DFT results

Crystal; Symmetry; Functional; Remark; Energy of mixing from Au8In and Cu8In in the C2/m structure [meV/atom]
InAu4Cu4; No. 8; PET-MAD-S 1.6 (machine-learned potential); doubtful: the cell and its end members may not have kept one structure; -14.48
InAuCu7; No. 44; r2SCAN; doubtful: it includes the strain energy of another functional's geometry; -14.52
InAu5Cu3; No. 8; r2SCAN; doubtful: it includes the strain energy of another functional's geometry; -34.63